NbNiSi (P4/nmm), (100) facet, thickness t = 7.1 Å; HSE06; near-Fermi-level density of states (DOS, window half-width ≈ 0.2 eV) 0.617 states/eV per atom
MnCo$_{2}$Ga$_{8}$ (Cmmm), (110) facet, thickness t = 6.4 Å; r2SCAN; near-Fermi-level density of states (DOS, window half-width ≈ 0.2 eV) 0.438 states/eV per atom; near-E$_{F}$ spin polarization -11.60 %; maximum local spin moment 2.964 Bohr magnetons